gaseous SbH(NHMe)2⁺, doublet, cation of: hydridobis(methylamido)antimony; ωB97X-D3(BJ); lowest Hirshfeld spin population on one methylamido ligand: 0.00; highest Hirshfeld spin population on one methylamido ligand: 0.90